rubidium cobalt fluoride Rb2CoF5 (P4/mmm, no. 123); r2SCAN+U; formation enthalpy -2.67 eV/atom
Y-Co compound Y3Co5 (Cmcm, no. 63); GGA-PBE; formation enthalpy -0.16 eV/atom